Compound; Symmetry; Method; Remark; Result
potassium thallium fluoride KTlF4; P3_1, No. 144; r2SCAN; -; "B/G ratio 2.57; longitudinal wave velocity 3.89 km/s; transverse elastic wave velocity vt 1.97 km/s; average speed of sound 2.21 km/s; Debye temperature TD 261 K; minimum lattice thermal conductivity κ_min 0.69 W/(m·K)"
manganese bromide MnBr3; P-1, No. 2; r²SCAN+U+rVV10 shifted to the HSE06 gap; -; "calculated onset–gap separation (E_onset − E_gap) 0.08 eV; direct absorption onset at α = 10 μm⁻¹ 1.62 eV; ideal solar conversion efficiency of a 0.5 micron thick PV cell without phonon-assisted absorption 30.0 %"
ThAs8O18; C2/c, No. 15; r2SCAN; -; "EFG tensor eigenvalue Vzz for Th -9.97 ×10²¹ V/m²; Th quadrupolar asymmetry parameter ηQ 0.40; magnitude of CQ(Th) 750 MHz; maximum thorium nuclear quadrupole resonance (NQR) frequency 218 MHz"
Ca2AlO3Cl; P4/nmm; r²SCAN+rVV10; -; "Al–O nearest-neighbor distance 1.79 Å; Ca–O nearest-neighbor distance 2.25 Å; Ca–Cl nearest-neighbor distance 2.85 Å"
Pt9Ga2Sb; P4/mmm; r2SCAN; -; "imaginary part of the interband dielectric function at 0.5 eV 22; imaginary part of the interband dielectric function at 0.75 eV 18; imaginary part of the interband dielectric function at 1 eV 21; imaginary part of the interband dielectric function at 1.25 eV 24; imaginary part of the interband dielectric function at 1.5 eV 34; imaginary part of the interband dielectric function at 2 eV 42"
Sr2Rh3Sb2; C2/m; r2SCAN; -; mean atomic volume 23.5 Å³/atom
Sb5Se5S2; C2/m, No. 12; r²SCAN+rVV10; -; "EFG tensor eigenvalue Vzz for S 7.76 ×10²¹ V/m²; S quadrupolar asymmetry parameter ηQ 0.34; magnitude of CQ(S) 13.0 MHz; maximum sulfur nuclear quadrupole resonance (NQR) frequency 6.63 MHz"
potassium lanthanum samarium telluride K3La2SmTe6; C2/m, No. 12; HSE06; 4f levels left out; "calculated minimum vertical gap between the valence and conduction bands 2.53 eV; calculated band gap in the presence of spin-orbit coupling 1.85 eV; calculated SOC-corrected minimum direct gap 2.41 eV"